DFT results

At the DFT-HSE06 level, Ga7P3AsSb3 [R3m, No. 160] (at the lattice parameters of In7P3AsSb3) shows a computed bandgap of 0.0 eV.
At the DFT (LDA) level, Nb2PbC [P63/mmc, No. 194] (at the lattice parameters of Nb2GaC) shows a computed bandgap of 0.0 eV.
According to DFT-HSE06, NiAs-type MgSe [P63/mmc, No. 194] (under biaxial strain of +2% in the (0001) plane) has a computed bandgap of 3.1 eV. In the lab, unstrained MgSe (zincblende, F-43m) shows a band gap of 4.0 eV.
According to DFT-r2SCAN, Cs2CaCdBr6 [Fm-3m, No. 225] has a computed bandgap of 3.5 eV.